rev-vdW-DF2 run on low-cristobalite SiO2(101) (single-silanol coverage: 4.9 nm⁻²), band of the bend of OH bonded to Si (the lower in wavenumber of 2 such; one mode per cell) at the reacting site after the step O-SiH3* + H2O → O-SiH2(OH)* + H2 (earlier: SiH3(NiPr2) binds at O-H and loses NiPr2 as HNiPr2), slab model with a cell area of 1.6 nm² (remark: such values missed their lab check in r2SCAN+rVV10; the product may have lower forms) finished: vibrational frequency in the harmonic approximation = 1012 cm^-1
rev-vdW-DF2 run on Si(100)-(2×1), with one NH2 and one H on each dimer, and every NH2 on the same side of the row, band of the Si-N stretch of NH bonded to Hf and Si (one mode per cell) at the reacting site after the step N-H* + HfCl4 → N-HfCl3* + HCl, 1.2 nm² cell (remark: the product may have lower forms) finished: vibrational frequency in the harmonic approximation = 805 cm^-1